Calculated properties

## cyclo[CH(SiI₂)CHCHCHCH](ads) → cyclo[CH(SiI)CHCHCHCH](ads) + I(ads) over Si-terminated TaSi₂ (101̄2)
harmonic transition-state theory on rev-vdW-DF2 results
remark: this method missed its lab check on barriers; the surface itself rearranges
lg(k_fwd/s⁻¹) at 200 °C: 10.2
lg(k_fwd/s⁻¹) at 300 °C: 10.6
lg(k_fwd/s⁻¹) at 400 °C: 10.9
log10 of the reverse rate coefficient in s⁻¹ per surface site at 300 °C, for unit coverages of the reacting species: 6.8

## amorphous InGaZnO₄ cooled from the melt at 270 K/ps, O atom (bonded to 3 In and 1 Ga at 1.87 to 2.33 Å), defect-free, quenched sample 3
LAK on r²SCAN geometries results
remark: such values missed their lab check; a learned potential made the glass
¹⁷O quadrupolar coupling constant C_Q: 2.53 MHz

## (2×1)-reconstructed Si(100) carrying one H on every dimer atom, etch step (*Si)2(*SiH)SiH + H(g) → (*Si)(*SiH)SiH2 + *Si• (H• breaking the Si-Si back bond), 1.18 nm² cell
RPBE//r²SCAN+rVV10 results
remark: not checked against measurements
reaction energy from the separated reactants to the product: -0.85 eV

## Ir(111) with an adatom, reaction Ir* + Hhfac(g) → Ir(hfac)* + 0.5 H2(g) at the added Ir atom (originally bonded to 3 Ir), 1.59 nm² cell
rev-vdW-DF2//r²SCAN+rVV10 results
remark: not checked against measurements; its electronic state is in doubt
ligand-uptake reaction energy: -1.72 eV

## a-HfO₂/a-InGa₃Zn₂O₈ stack, O atom (bonded to 2 Ga at 1.87 to 1.96 Å and 1 In at 2.24 Å; 2.7 Å from the defect's centre; 2.5 Å into the amorphous InGa3Zn2O8 from the interface) at an O vacancy (charge 0; 2.5 Å into the amorphous InGa3Zn2O8 from the interface) in a stack
PBEsol ΔSCF on HSE06 geometries results
remark: atoms' shifts narrowly missed their lab check; one small model of the interface
O 1s binding energy shift with respect to the same atom without the defect: 0.10 eV
initial-state component of the O 1s CLS vs. the same atom in the defect-free cell: 0.21 eV
final-state term of ΔEB(O 1s) relative to the same atom in the defect-free model: -0.11 eV

## porous low-k organosilicate glass (SiCOH) with two methyl groups per three Si atoms (simulated as Si₂₇C₁₈O₄₅H₅₄), one HF molecule, at one cell's bottleneck, centred 2.18 Å from the nearest atom of the undisturbed glass, closest contact H to H 2.25 Å, at the transition state
r²SCAN+rVV10 results
remark: the glass is a bond-switching model; a lower path may be missing
molecular Bader charge: -0.02 e
intramolecular bond distance: 0.937 Å
maximum displacement d_max of any glass atom: 0.56 Å
strain energy of the glass network: 0.08 eV

## amorphous SiO2 with 4.1 OH per nm², etch step (*O)SiF3 + HCl(g) → *OH + SiClF3(g) (HCl breaking the last Si-O back bond; once the site has reacted with 2 HF), at a site where one Si atom starts bonded to F at 1.56, F at 1.57, F at 1.57, O at 1.60 Å, 1.45 nm² cell
r²SCAN+rVV10 results
remark: one patch of a glass that a learned potential made; one site of one small amorphous model; the surface is metastable, as it has a lower form
interatomic Si-Cl distance in the activated complex (bond made by the reaction): 2.59 Å
interatomic O-H distance in the activated complex (bond made by the reaction): 1.07 Å
Cl-H separation at the saddle point (bond broken in the reaction): 1.75 Å
Si-O separation at the saddle point (bond broken in the reaction): 1.72 Å
lower limit of the imaginary vibrational frequency at the transition state: 211 cm^-1

## wz-GaN:Mg,Hf with 8.33% Mg and 8.33% Hf as percentages of all cation sites, (0001) film at +2% biaxial strain, one quasi-random Ga40Mg4Hf4N48 cell
r²SCAN+rVV10 results
remark: not checked against measurements
longitudinal bulk acoustic wave velocity along the c axis, open circuit: 7.08 km/s

## a free-standing (100) film of 6 cation layers cut from antipolar orthorhombic (Pbca) HfO2, indexed on a 10.0 × 5.2 × 5.0 Å cell, with 2 NH3 taken up on each face per 26 Å² cell
LDA on r²SCAN+rVV10 geometries results
remark: not checked against measurements; sensitive to the arrangement of H
absolute electrostatic potential energy difference between the vacuum regions on either side of the slab: 0.00 eV

## β-Si₃N₄(0001) with 6.0 NH₂/nm² and 6.0 NH/nm², gain peak (mostly the rock of CH3 bonded to N) in the infrared difference spectrum (after less before, reacting groups only, field normal to the surface, 20 cm-1 line width) of the step N-H* + SiMe3(NMe2) → N-SiMe2(NMe2)* + CH4, 1.5 nm² cell
r²SCAN+rVV10 results
remark: not checked against measurements; the product may have lower forms
infrared intensity per cell of a single line as high as the gain peak: 10 km/mol

## surface reaction [Mo(CH₃C(O)CC(CH₃)O)(acac)]_ad → [Mo(acac)]_ad + [CH₃C(O)CC(CH₃)O]_ad on the (110) facet of Mo, acac: acetylacetonate
optB88-vdW//rev-vdW-DF2 results
remark: the same calculation in rev-vdW-DF2 missed its lab check; the barrier may be too low, as DFT didn't follow the whole path; the barrier may be far too high, as the path may not begin at the reactant's lowest pose; DFT didn't follow the whole path
Ea from the adsorbed reactant: 1.67 eV

## O-deficient, Sm-doped monoclinic Hf₀.₅Zr₀.₅O₂ (P21/c), 6.25% of cation sites holding Sm and 1.56% of O sites empty for charge neutrality, stress-free, one quasi-random Hf15Zr15Sm2O63 cell
r²SCAN+rVV10 results
remark: not checked against measurements
relative energy (polar Pca2_1 phase = 0): -20.6 meV per formula unit

## corundum (aluminum oxide), Os-for-Al substitution, net spin 1 μB at charge 0 and 0 μB at charge -1
HSE results
remark: such energies were too low in their lab check
vertical luminescence energy for conduction-band electron capture, initial defect charge 0: 2.08 eV
vertical electron photoionization energy of the defect in charge state -1: 4.32 eV
vertical photoluminescence energy for hole capture at charge -1: 3.80 eV
vertical photoionisation energy for hole release from charge state 0: 6.03 eV

## cubic cobalt disilicide (Fm3̄m), fluorite-type structure, in tension along [111], other stresses relaxed
r²SCAN results
remark: the structure may change to another form before the highest stress; past the first instability in r2SCAN
effective elastic modulus of the slowest sound wave at tensile strain ε = 25%: 33.3 GPa
effective elastic modulus of the slowest sound wave at tensile strain ε = 30%: 27.4 GPa

## baddeleyite (zirconium dioxide), Mg-for-Zr substitution next to a missing O atom, charge 0, on the O site with 3 Zr at 2.05 to 2.16 Å, atom: Zr with 6 O at 2.04 to 2.23 Å, 2.3 Å from the defect
HSE06 ΔSCF on r²SCAN geometries results
remark: such values missed their lab check, which had only other elements
Zr 3d XPS chemical shift relative to the defect-free host: 0.25 eV

## HCHO* on Al-terminated θ-CuAl₂(001)
r²SCAN+rVV10//rev-vdW-DF2 results
remark: the same calculation in rev-vdW-DF2 missed its lab check on binding energies
adsorption Gibbs free energy ΔG_ads(T, p) at T = 200 °C and p = 10 Pa, harmonic approximation: -1.50 eV
adsorption Gibbs free energy ΔG_ads(T, p) at T = 300 °C and p = 10 Pa, harmonic approximation: -1.23 eV
adsorption Gibbs free energy ΔG_ads(T, p) at T = 400 °C and p = 10 Pa, harmonic approximation: -0.97 eV

## polar orthorhombic (Pca21) Hf0.5Zr0.5O2 with Gd on 3.12% of the cation sites and F on 1.56% of the anion sites, stress-free, one quasi-random Zr16Hf15GdO63F cell, single domain, axis 1 the long one and 3 along the polarization as counted from fluorite
r²SCAN+rVV10 results
remark: not checked against measurements
piezoelectric constant e33: -1.53 C m⁻²
piezoelectric constant e31: -1.59 C m⁻²
piezoelectric constant e32: -1.65 C m⁻²
piezoelectric constant e15: -0.24 C m⁻²
piezoelectric constant e24: 0.68 C m⁻²

## polar orthorhombic (Pca21) ZrO2 with Ce on 6.25% of the cation sites, (111) film at -2% biaxial strain, one quasi-random Zr30Ce2O64 cell, uniform polarization reversal through the tetragonal structure
GGA-PBEsol results
remark: the same calculation in r2SCAN+rVV10 missed its lab check; real films switch at far lower fields
intrinsic switching field from the maximum slope of the energy path, forward: 7.7 MV/cm
homogeneous-switching coercive field from the path's steepest slope, backward: 6.7 MV/cm

## SiH₃Cl* on the Ni-terminated δ-Ni₂Si(100) surface (axes b < a < c)
RPBE//rev-vdW-DF2 results
remark: the same calculation in rev-vdW-DF2 missed its lab check
chemisorption or physisorption energy (negative if bound): -1.07 eV
formation energy relative to SiH₄(g), HCl(g) and H₂(g): -1.75 eV

## clean Ti-terminated TiN(111) surface with an adsorbed Ir_4 cluster, unreacted with the surface
RPBE results
remark: the same calculation in r2SCAN+rVV10 missed its lab check; a larger cell may hold a lower, longer shape; the program warned about an electronic state; the slab's magnetism may be an artefact
energy of the heaped or upright form less the flat-lying form: 3.39 eV

## reaction Ru(Cp)* → Ru* + (Cp)* on Ru(10-11)
r²SCAN+rVV10//rev-vdW-DF2 results
remark: the same calculation in rev-vdW-DF2 missed its lab check; the saddle has no imaginary mode on a rigid slab; the barrier may be too low, as DFT didn't follow the whole path; DFT didn't follow the whole path
Ea from the adsorbed reactant: 0.74 eV

## surface reaction BH₂F_ads → BHF_ads + H_ads on single-crystal W(110)
harmonic transition-state theory on optB88-vdW//rev-vdW-DF2 results
remark: the same calculation in rev-vdW-DF2 missed its lab check on barriers
lg(k_fwd/s⁻¹) at 200 °C: 12.7
lg(k_fwd/s⁻¹) at 300 °C: 12.8
lg(k_fwd/s⁻¹) at 400 °C: 12.9
log10 of the reverse rate coefficient in s⁻¹ per surface site at 300 °C, for unit coverages of the reacting species: 8.9
log10 γ at 300 °C, γ = reaction probability per gas-surface collision: 0.0

## Pt(MeCp)(CH3)3 adsorbed on Pt(111)
optB88-vdW//rev-vdW-DF2 results
remark: the same calculation in rev-vdW-DF2 missed its lab check on binding energies
adsorption Gibbs free energy ΔG_ads(T, p) at T = 200 °C and p = 10 Pa, harmonic approximation: -0.05 eV
adsorption Gibbs free energy ΔG_ads(T, p) at T = 300 °C and p = 10 Pa, harmonic approximation: 0.25 eV
adsorption Gibbs free energy ΔG_ads(T, p) at T = 400 °C and p = 10 Pa, harmonic approximation: 0.54 eV

## zinc-blende GeSi (F4̄3m), Li at an interstitial site, ordered model, charge +1, no free-carrier scattering
PBEsol (partly with r²SCAN force constants) + T-matrix and Boltzmann transport results
remark: the same calculation in r2SCAN missed its lab check on dopants that give free carriers; the real, disordered material conducts heat much less well
lattice thermal conductivity κL (300 K, 1e17 defects/cm³): 109 W/(m·K)
300 K lattice thermal conductivity at a defect density of 1E18 cm-3: 109 W/(m·K)
κph (T = 300 K, n_def = 1 × 10¹⁹ cm⁻³): 106 W/(m·K)
kph (300 K, defect conc. 1e20 cm⁻³): 91.4 W/(m·K)
phononic thermal conductivity at 300 K with 1 × 10²¹ defects per cubic centimetre: 55.8 W/(m·K)